Computed values

* GaAs (F-43m), interstitial Be at the As core of the 90° Shockley partial, Burgers vector 1/6⟨112⟩, line along ⟨110⟩, glide plane (111), core structure: glide set, with the double-period reconstruction, one defect per 16.0 Å of line: r²SCAN (remark: not checked against measurements) Fermi level above the bulk VBM at which the defect in the bulk changes between charge states +2 and 0 0.55 eV
* Si (silicon) (Fd3̄m, no. 227), O_Si at the 30° Shockley partial, Burgers vector 1/6⟨112⟩, line along ⟨110⟩, glide plane (111), core structure: glide set, with its core atoms paired along the line, one defect per 15.4 Å of line: r²SCAN (remark: not checked against measurements) Fermi level above the bulk VBM at which the defect in the bulk changes between charge states 0 and -1 0.55 eV
* AlAs (F-43m), Si on As's site at the Al core of the 90° Shockley partial, Burgers vector 1/6⟨112⟩, line along ⟨110⟩, glide plane (111), core structure: glide set, with the double-period reconstruction, one defect per 16.1 Å of line: r²SCAN (remark: not checked against measurements; includes the potential of a charged line, which depends on the cell) charge transition level ε(+1/-1) at the dislocation core, relative to the bulk VBM 1.20 eV
* SiC (silicon carbide) (P6₃mc, no. 186), Mg_Si at an a-type edge threading dislocation, 4H crystal, dislocation running along [0001], b = 1/3⟨11-20⟩, plane of glide (11̄00), energetically preferred core of those found, line coverage of one defect per 10.1 Å: r²SCAN (remark: not checked against measurements) charge transition level ε(+1/0) at the dislocation core, relative to the bulk VBM 0.72 eV, charge transition level ε(0/-1) at the dislocation core, relative to the bulk VBM 1.32 eV, Fermi level above the bulk VBM at which the defect in the bulk changes between charge states +1 and 0 0.07 eV, Fermi level above the bulk VBM at which the defect in the bulk changes between charge states 0 and -1 0.45 eV, Fermi level above the bulk VBM at which the defect in the bulk changes between charge states -1 and -2 0.84 eV